First-principles data

Crystal  Symmetry  Case  Theory  Result
MgZnO₂  #26  Ta replacing Zn, ordered alloy  r2SCAN  Bader charge of the Ta atom in charge state +3 2.91 e; Bader charge of the Ta atom in charge state +1 2.91 e
bixbyite scandium oxide  -  Ta interstitial  r2SCAN  Bader charge of the Ta atom in charge state +5 2.89 e; Bader charge of the Ta atom in charge state +4 2.57 e; Bader charge of the Ta atom in charge state +3 2.23 e; Bader charge of the Ta atom in charge state +2 1.87 e; Bader charge of the Ta atom in charge state +1 1.54 e; Bader charge of the Ta atom in charge state 0 1.13 e